With r2SCAN, we obtain for a Si dangling bond (backed by three Si) near the interface of HfO2 on Si(001) (0.6 Å into the Si from interface 1, the upper (001) face of Si against HfO2, total charge 0, reaction: among the atoms of Si• + HF, a step that breaks Si-Si, Hf-F and O-H and forms Si-F, Si-H and O-Hf) (remark: one path at one site in one model; an end point may not be fully relaxed; the path dips below its end; not checked against measurements) an energy of the final state relative to the neutral dangling bond alone and HF in the gas of -1.07 eV.
With RPBE, we obtain for a Si dangling bond (backed by three Si, a centre of the Pb family) near the interface of Si(110)/SiO2 interface (0.7 Å into the Si from interface 2, total charge 0, reaction: Si• + HF → Si-F + H) (remark: one path at one site in one model; the released atom ends up bonded, not free; an end point may not be fully relaxed; not checked against measurements) an energy of the final state relative to the neutral dangling bond alone and HF in the gas of 0.55 eV and a reaction energy from separated reactants to separated products of 0.92 eV.
With RPBE, we obtain for a Ge dangling bond (backed by three Ge) near the interface of GeO2 on Ge(001) (0.9 Å into the Ge from interface 1, total charge 0, reaction: Ge• + HF → Ge-F + H) (remark: one path at one site in one model; may include a change elsewhere in the stack; the end is hardly a minimum; not checked against measurements) an energy of the final state relative to the neutral dangling bond alone and HF in the gas of 2.24 eV.
With r2SCAN, we obtain for a Si dangling bond (backed by three O) near the interface of SiO2 on the polar faces of 4H-SiC (4.6 Å into the amorphous SiO2 from interface 1, the Si face, (0001), of 4H-SiC against SiO2, total charge 0, reaction: Si• + HF → Si-F + H) (remark: one path at one site in one model; the released atom ends up bonded, not free; an end point may not be fully relaxed; not checked against measurements) an energy of the final state relative to the neutral dangling bond alone and HF in the gas of -3.54 eV and a reaction energy from separated reactants to separated products of -1.04 eV.
Calculations on a Si dangling bond (backed by three Si) near the interface of Al2O3 on Si(001) (0.5 Å into the Si from interface 2, the lower (001) face of Si against Al2O3, total charge 0, reaction: Si• + HF → Si-F + H) with r2SCAN (remark: one path at one site in one model; the released atom ends up bonded, not free; an end point may not be fully relaxed; the path dips below its end; the products have a lower arrangement; not checked against measurements) yield an energy of the final state relative to the neutral dangling bond alone and HF in the gas of -0.63 eV.